Task: estimate the PBE+D3(BJ) result for Hg4GaVO8 (mercury gallium vanadium oxide) [F222, #22] (+5.4% [001]/[010] shear strain) (remark: doubtful: the differences between the cells may be largely numerical noise or rounding).
Answer: harmonic mean of the directional hole effective masses 2.786 m0